Compound & Functional & Remark & E_segr vs the same defect in bulk WSi₂ (<0 = bound) [eV] \\
\hline
diffusion of the W vacancy along the (103)[010] symmetric tilt grain boundary in C11b WSi2 & RPBE & not checked against measurements & -0.78 \\